First-principles data

crystal & space group & case & method & remark & work function [eV] \\
\hline
Pb3S2Se (001) & Immm, orthorhombic & 6.3 Å thin film & LDA & - & 4.2 \\
Mo2Ti2CN (100) & I-4m2, tetragonal & 8.5 Å thin film & RPBE & - & 3.3 \\
TlCu2S2 (101) & I4/mmm, tetragonal & 7.1 Å thin film & WC & - & 5.3 \\
Cu3Sn & P63/mmc & (0001) surface, 6.5 Å film & PBEsol+D3 & - & 4.6 \\
Cu & - & (0001) surface slab, around 8 Å in thickness & PBE & - & 4.9 \\
MoWGe2Si2 & - & (100) surface slab, approximately 8 Å thick, indexed in the unit cell of the ordered structure & PBE & - & 4.5 \\
WGeSi & Fmm2 & (010) surface, 20.9 Å film & PBE & - & 4.4 \\
NbAs & I41md & (100) surface, 6.9 Å film & SCAN & - & 4.7 \\
CuRuWTi (110) & P4mm, tetragonal & 8.8 Å thin film & r²SCAN & - & 4.6 \\
MoPBr & R3m, rhombohedral & 2D slab, 4L & PBE+D3(BJ) & doubtful & 3.6 \\
SnLiMg (110) & F-43m, cubic & 6.7 Å thin film & AM05 & - & 3.4 \\
Al6Ag (11-20) & R-3, rhombohedral & 11.3 Å thin film & LDA & - & 4.3 \\
Heusler LuCu2In & Fm-3m & (110) surface, 4.6 Å film & PBE+D3(BJ) & - & 3.6 \\
W4Nb (110) & I4/mmm, tetragonal & 4.5 Å thin film & PBEsol & - & 4.6 \\
alpha-NiS (11-20) & - & 5.1 Å thin film & PBE & - & 5.1 \\
ordered Sn0.5Ge0.5 (10-10) & P63/mmc, hexagonal & 17.8 Å thin film & LDA & - & 4.4 \\